rev-vdW-DF2 gives adsorbed cyclo-CH$_2$CHCHCHCHCH on the (321) surface of molybdenum (remark: this method missed its lab check) a formation energy relative to CH$_4$(g) and H$_2$(g) of 3.84 eV.

rev-vdW-DF2 predicts that atomic Si adsorbed on Ni/Si-terminated NiSi(111) has a shortest Si-Si bond length at the adsorbate/surface interface of 2.36 angstrom and a shortest interfacial Si–Ni bond, adsorbate Si to surface Ni of 2.54 angstrom.

DD-r²SCAN predicts that W$_{Hf}$ in ferroelectric orthorhombic HfO$_2$ (lowest formation energy configuration for each q) (remark: not checked against measurements) has a relaxation volume in charge state +2 with the Fermi level at the valence band maximum of -4.5 Å^3, a V$_{rel}$ (q = +2, E$_F$ = CBM) of -0.8 Å^3, a formation energy shift per percent of tensile biaxial (001) strain, q = +2, at E$_F$ = E$_V$ of 71 meV/% and a strain coefficient of the formation energy for uniaxial stress along [100], tension positive, charge state q = +2, E$_F$ = VBM of -36 meV/%.

rev-vdW-DF2 predicts that the splitting of adsorbed CO into adsorbed carbon and oxygen atoms on the (211) surface of iridium already carrying 3.7 oxygen atoms per square nanometer (slab area 1.09 × 10⁻¹⁴ cm² per cell) has a stretched C-O bond length in the TS geometry (bond breaking) of 2.09 angstrom, a rigid-slab imaginary frequency at the first-order saddle point, given as a positive number of 235 cm^-1, a net charge on the adsorbate at the saddle point (Bader partitioning) of -1.02 e and a zero-point energy correction to the forward activation energy of -0.07 eV.

r²SCAN + Boltzmann transport with a constant mean free path predicts that hexagonal Ir$_6$Sn$_5$B$_2$ (space group P$\bar{6}$2m, no. 189) (relaxed using the r2SCAN functional) (remark: this method missed its lab check; the bands' parts of the mean Hall coefficient nearly cancel, so unequal scattering could change even its sign) has an ordinary Hall coefficient R$_0$ at 295 K in a weak field parallel to a (negative for electron-like carriers) of 2.38 ×10⁻¹⁰ m³/C, an ordinary weak-field Hall coefficient at 295 K with the field along the c axis (negative for electron-like carriers) of -0.055 ×10⁻¹⁰ m³/C and a direction-averaged ordinary low-field Hall coefficient R$_H$ at 295 K (negative for electrons) of 1.56 ×10⁻¹⁰ m³/C.

HSE06 on r²SCAN+rVV10 geometries gives a rutile (110) TiO$_2$/SnO$_2$ SL (sublayers of 2 and 2 cation planes, respectively, stress-free P$\bar{1}$ structure) (remark: not checked against measurements) a computed energy band gap of 3.58 eV.

r2SCAN predicts that a freestanding (110) thin film (t = 0.88 nm) of cubic Cu (space group Fm$\bar{3}$m, no. 225) (7 ML thick) (remark: not checked against measurements) has an energy per atom relative to the bulk crystal at 0 K of 0.288 eV/atom and an excess energy normalized by the nominal surface area at 0 K of 1.79 J/m2.

HSE06 on r²SCAN geometries predicts that an O atom (bonded to 1 Ga and 2 Zn; 2.88 Å from the defect) at an O vacancy holding one H (charge +1; as H on metal; the missing O was bonded to 2 Ga and 2 Zn; nearest metals Zn at 1.8 Å, Zn at 2.0 Å, Ga at 2.5 Å, Zn at 3.0 Å and Ga at 3.0 Å) in amorphous GaZnO_x (Ga/Zn = 1/1) (remark: such values missed their lab check; a learned potential made the glass) has an electric quadrupole coupling constant C_Q of the O-17 nucleus of 5.29 MHz.

rev-vdW-DF2 predicts that the band of the Si-O stretch of OH bonded to Si (mixed with the motion of the slab's own bonds; the higher in wavenumber of 2 such; 2 modes per cell) at the reacting site after the step O-H* + SiMe2(NMe2)2 → O-SiMe(NMe2)2* + CH4 on amorphous SiO$_2$ surface model (OH coverage = 4.1 nm⁻²) (computational cell 1.5 nm² in area) (remark: such values missed their lab check in r2SCAN+rVV10; one small patch, and a learned potential made the glass; the product may have lower forms) has an intensity-weighted band center in the harmonic approximation of 980 cm^-1.

rev-vdW-DF2 gives an ordered monolayer of the carboxylic acid C5H10O2 (R-COOH → RCOO* + ½ H2, R = butyl) on clean Ag(111) single-crystal surface (surface density 4.63 molecules per nm², 1 in each cell) (remark: this kind of calculation missed its lab check; such tilts were far too large) a cant angle of the chains from the surface normal of 42 deg.

r²SCAN+rVV10 on r²SCAN geometries gives Zn interstitial in a-Al$_2$SiO$_5$ (defect charge +2, E$_F$ at mid-gap, mean over cells (lowest-energy site in each)) (remark: not checked against measurements; a learned potential made the glass) an E$_{sol}$ vs. bulk Zn of 0.54 eV and a solution energy referenced to the isolated Zn atom of -1.14 eV.

rev-vdW-DF2 gives the surface dissociation step SiH$_2$CH$_2$CHCH$_2$* + * → SiHCH$_2$CHCH$_2$* + H* on Co/Si-terminated CoSi$_2$(110) (remark: this method missed its lab check) an activation energy (E$_a$) relative to the adsorbed reactant state of 0.30 eV.